Computed values

Compound & Space group & System & Functional & Remark & Distance between B and its nearest neighbor Ga in the 0 charge state [Å] & B dopant offset from the lattice site at q = 0 [Å] \\
\hline
Ga$_{7}$AlAs$_{8}$ & #216 & $\mathrm{B_{As}}$, ordered alloy, 16e site, 4 Ga neighbours at a mean 2.46 Å & DD-RSH-CAM & this charge state isn't settled & 2.08 & 0.08 \\